| Formula | Symmetry | Functional | Density [g/cm³] | Energy above competing phases [meV/atom] | Cohesive energy [eV/atom] |
|---|---|---|---|---|---|
| wolframite-type ScTaO₄ | P2/c | r²SCAN | 6.89 | -72 | 7.35 |
| RbLaS₂ | R-3m | r²SCAN+rVV10 | 3.95 | -144 | 4.99 |